First-principles data

With PET-OMat-S (machine-learned potential), we obtain for the (100) surface of AlGa2P3 in C2 (17.3 Å thin film) a surface formation energy of 0.8 J/m². Calculations on the (101) surface of MgTi in P4/nmm (13.7 Å thin film) with r2SCAN+rVV10 yield a surface formation energy of 1.6 J/m². With PET-OMAD-S (machine-learned potential), we obtain for the (110) surface of Ir2VZn in P4/mmm (9.9 Å thin film) a surface formation energy of 2.6 J/m². With r2SCAN, we obtain for the (110) surface of HfZr2NbN4 in P4/mmm (6.7 Å film) a surface formation energy of 1.6 J/m². Calculations on the (100) surface of C3Nb2Ta in P4/nmm (4.7 Å thin film) with PET-OMAD-S (machine-learned potential) yield a surface formation energy of 3.4 J/m². Calculations on the (11-20) surface of BaIrSbO6 in P312 (8.0 Å film) with HSE06 (remark: doubtful: the run may have ended in a false, metastable or unconverged electronic or spin state) yield a surface formation energy of 0.9 J/m². Calculations on the (010) surface of CaPtSi in P21/c (5.7 Å thin film) with PBEsol yield a surface formation energy of 1.2 J/m². Calculations on the (001) surface of alpha-Sr2CrO4 in I4/mmm (6.3 Å film) with SevenNet-l3i5 (machine-learned potential) yield a surface formation energy of 0.5 J/m².